1. anatase polymorph of TiO₂ with 1 Mg and 2 Sb incorporated substitutionally at Ti sites for every 8 formula units, energetically preferred among sampled configurations, mechanically free, P2 structure, axes a ≤ b of the anatase parent cell: LDA (remark: the same calculation in PBEsol on the r2SCAN+rVV10 structure missed its lab check) optical relative permittivity parallel to a 5.35, optical dielectric constant along the b axis 5.35, c-axis electronic dielectric constant 5.16
2. KTaO₃ with the perovskite structure, (001) film, biaxial ε∥ = +3%, SG Amm2, pc axes a ≤ b: LDA (remark: the same calculation in PBEsol on the r2SCAN+rVV10 structure missed its lab check) optical relative permittivity parallel to a 4.88, optical dielectric constant along the b axis 4.88, c-axis electronic dielectric constant 5.18
3. anatase-type TiO₂ doped with 1 Ti-site Be and 2 O-site F per 8 formula units, energetically preferred among sampled configurations, mechanically free, P1 structure, axes a ≤ b of the anatase parent cell: PBEsol on r²SCAN+rVV10 geometries (remark: this method missed its lab check) optical relative permittivity parallel to a 6.05, optical dielectric constant along the b axis 5.53, c-axis electronic dielectric constant 5.44
4. rock-salt-structured MgO with Mg-site Be substitution (1 in 16 f.u.), (111) film at -2% biaxial strain, space group Cm, pseudocubic axes a ≤ b ≤ c: GGA-PBEsol (remark: the same calculation in PBEsol on the r2SCAN+rVV10 structure missed its lab check) optical relative permittivity parallel to a 3.17, optical dielectric constant along the b axis 3.17, c-axis electronic dielectric constant 3.17